Calculated properties

Formula & Case & Functional & Remark & Initial-state O 1s binding energy relative to the average for oxygen in the defect-free film [eV] & Initial-state O 1s core-level binding energy shift relative to the same atom in the defect-free structure [eV] \\
\hline
amorphous In-Ga-Zn oxide (In:Ga:Zn = 5:1:3) & O atom (bonded to 2 In and 2 Zn; 3.85 Å from the defect) at an O vacancy holding two H (charge +2; as one H on metal and a hydroxyl; the missing O was bonded to 2 In and 2 Zn; nearest metals In at 1.9 Å, Zn at 2.1 Å, Zn at 2.2 Å, In at 2.6 Å and Zn at 3.7 Å) & r²SCAN & not checked against measurements; a learned potential made the glass; without the cell's charged background, about 0.2 eV higher per unit of positive charge; with the core hole its sign may differ & -0.20 & 0.07 \\